Q: What does HSE06 give for tetragonal Al$_{2}$NiPtCo$_{2}$ in P4mm (remark: doubtful: the cell isn't fully relaxed)?
A: The mean density of states in a window of roughly ±0.2 eV centred on E$_{F}$ is 0.242 states/eV per atom, the spin polarisation of the electronic states near the Fermi level is -1.83 % and the highest spin moment of any atom is 1.902 μB.

Task: estimate the r²SCAN result for orthorhombic In$_{2}$AlIr$_{3}$Ru$_{3}$Zr$_{3}$ in Imm2.
Answer: calculated density 11.88 g/cm^3, avg. NN distance r$_{NN}$ 2.729 Å, unit-cell parameter a 4.526 Å, b-axis length 13.58 Å, c lattice constant 6.414 Å and mean bond length at the Al site for 8-fold coordination 2.712 Å

Task: estimate the LAK result for monoclinic Sn$_{3}$ScC$_{3}$N in Pm.
Answer: directionally averaged hole effective mass (harmonic mean) 0.372 mₑ

Task: estimate the r²SCAN result for rhombohedral ZnCuPtSr in R3m (under uniaxial strain of +2.4% in the [1$\bar{1}$00] direction).
Answer: lowest zone-centre optic mode frequency (negative when imaginary) 64.99 cm⁻¹

Task: estimate the GGA-PBEsol result for tetragonal YLa$_{2}$Mg in P4mm ((001) biaxial strain, ε = +0.8%).
Answer: mean density of states in a window of roughly ±0.2 eV centred on E$_{F}$ 1.257 states/eV per atom, average v$_{F}$ 2.851 10⁵ m/s, E(ε) − E(0) 0.294 meV/atom and mean in-plane stress σ$_{∥}$ (positive = tensile) 0.216 GPa

Task: estimate the TASK result for rhombohedral AgCaSeCl in R$\bar{3}$m.
Answer: calculated VBM–CBM gap 2.83 eV

Q: What does HSE06 give for tetragonal HgLiCsSe$_{2}$ in I$\bar{4}$m2?
A: The unit-cell parameter a is 4.413 Å, the c lattice constant is 14.90 Å, the calculated density is 5.702 g/cm^3 and the avg. NN distance r$_{NN}$ is 2.914 Å.

Task: estimate the HSE06 result for Fe2BiSbO8 in Immm (+0.8% uniaxial strain along [100]).
Answer: mean lateral strain ε$_{lat}$ -0.305 %

Task: estimate the LDA result for HfSe2 in R-3m.
Answer: volume per atom 24.0 A^3/atom

Task: estimate the HSE06 result for rhombohedral Rh$_{2}$BaAs in R$\bar{3}$m.
Answer: formation energy per atom -0.77 eV atom⁻¹

Q: What does BLYP give for LaRuGe in P4/nmm?
A: The mean density of states in a window of roughly ±0.2 eV centred on E$_{F}$ is 0.860 states/eV per atom.

Task: estimate the optPBE-vdW result for orthorhombic GaCaSi in Pmmm.
Answer: formation energy per atom -0.46 eV atom⁻¹